Calculations on O5 Se1 U1(001) in P2₁/m (Se termination above 2 O) with r2SCAN+rVV10 yield a calculated band gap at the surface of 2.40 eV.

With DFT-r2SCAN, we obtain for Cu1 O4 W1(100) in P-1 (O termination above O, CuW, O, O and O) a calculated band gap at the surface of 1.48 eV.

With DFT-r2SCAN, we obtain for Ba2 Ca1 F6(013) in Immm (F termination above 2 F) a calculated band gap at the surface of 6.73 eV.

With DFT-r2SCAN, we obtain for the (100) surface of AgAsS in Pnma (ending in Ag over S) a calculated band gap at the surface of 0.11 eV.

With r2SCAN+rVV10, we obtain for Au3 F8(010) in P2₁/c (F termination above Au) a calculated band gap at the surface of 1.16 eV.

With DFT-r2SCAN, we obtain for the (10-11) surface of hexagonal WSi2 in P6222 (ending in half a plane of Si over Si) a calculated band gap at the surface of 0.00 eV.

Calculations on Nb2 O9 Sr4(10-10) in P6₃/m (2 Sr (out of Sr₂Nb₂) termination above 2 O, O, O, 2 Nb (out of Sr₂Nb₂) and 2 O) with DFT-r2SCAN yield a calculated band gap at the surface of 2.95 eV.

Calculations on Cd1 Sb2(110) in Pna2₁ (Cd termination above Cd1 Sb2) with r2SCAN+rVV10 yield a calculated band gap at the surface of 0.92 eV.

With DFT-r2SCAN, we obtain for Hf3 O10 Sr4(001) in I4/mmm (O termination above Sr) a calculated band gap at the surface of 3.96 eV.

With r2SCAN+U, we obtain for Ba2 Cr1 Nb1 O6(10-12) in P6₃/mmc (half a layer of O termination above Nb) a calculated band gap at the surface of 0.55 eV.

With DFT-r2SCAN, we obtain for the (110) surface of PdSO4 in C2/c (ending in half a plane of Pd over 2 O) a calculated band gap at the surface of 0.89 eV.

With r2SCAN+rVV10, we obtain for ordered Hg₀.₄Cd₀.₆Se₀.₂S₀.₈(100) in I-4m2 (Hg₂Cd₃SeS₄ termination above Hg₂Cd₃SeS₄) a calculated band gap at the surface of 0.49 eV.

With DFT-r2SCAN, we obtain for the (010) surface of AgGaSeS in Cc (ending in S over Ga) a calculated band gap at the surface of 1.20 eV.

Calculations on Ca3 Ga2 P4(110) in C2/c (Ca termination above P) with DFT-r2SCAN yield a calculated band gap at the surface of 1.31 eV.

Calculations on the (111) surface of Ba3P2 in Ia-3 (ending in 3 Ba over 3 Ba and 3 Ba) with r2SCAN+rVV10 yield a calculated band gap at the surface of 0.92 eV.

With r2SCAN+rVV10, we obtain for Pd1 Se3 Si1(001) in C2/m (Se termination above Si) a calculated band gap at the surface of 1.13 eV.